First-principles data

- Cs2HgGeBr6 in P4/mmm, -1% biaxial strain in the (001) plane: SevenNet-l3i5 (machine-learned potential) volume 35.8 Å³/atom